First-principles data

monoclinic hafnium oxide (space group P21/c, No. 14), pair made of substitutional F on the O site and substitutional Ti on the Hf site, charge 0, spin 1/2, on the O site with 3 Hf at a mean 2.08 Å, about C1 symmetry, nucleus: Hf with 7 O at 2.05 to 2.26 Å, 3.57 Å from the atom with the most spin by r2SCAN on HSE06 geometries (remark: hardly checked against measurements for such a metal; the isotropic part lacks core polarization) → isotropic hyperfine coupling constant of ¹⁷⁷Hf 3.22 MHz, ¹⁷⁷Hf dipolar HFC A_dip (A∥ = A_iso + 2A_dip) 0.15 MHz